DFT results

rSCAN run on ZrPtS4 in P2/m, [001] axis strained uniaxially by -0.5% finished: theoretical smallest direct gap = 1.117 eV
DFT-HSE06 run on MgCdZnSe3 in P6_3mc finished: theoretical band gap = 2.13 eV
DFT-r2SCAN run on PbCdSeTe in P3m1 finished: mean electron mass = 0.37 electron masses
DFT (LDA) run on HfAgSiAs in P4/nmm finished: density of states within about 0.2 eV of the Fermi level = 0.214 states/eV per atom